Simulation summary

Compound  Space group  Method  Volume per atom [Å3/atom]
Nb4VIr5  P4/mmm, tetragonal  DFT (r2SCAN)  15.4